Simulation summary

formula; symmetry; system; theory; remark; isotropic ¹¹B hyperfine coupling constant [MHz]; ¹¹B anisotropic hyperfine constant b (A∥ = a + 2b) [MHz]
h-BN; P63/mmc; B on N's site next to C on N's site, at the measured lattice, charge 0, spin 1/2, about C1 symmetry, nucleus: B with 3 B at 1.59 to 1.76 Å and 1 C at 1.87 Å, part of the defect and with the most spin; r2SCAN on HSE06 geometries; in a test radical the isotropic part was over 25% off the all-electron value; 42.7; 27.9